Computed values

Formula  Symmetry  System  Functional  Result
L12 FePd₃  -  Ni at the Fe position, 25% Ni  PBEsol+DMFT  largest lasting moment of a d shell in the paramagnet 2.994 μB; largest instantaneous moment of a d shell 3.105 μB
VSnS₄(110) surface  Imma  4.9 Å film  PBEsol+DMFT  largest lasting moment of a d shell in the paramagnet 0.280 μB; largest instantaneous moment of a d shell 1.777 μB; mass enhancement of the quasiparticles 1.255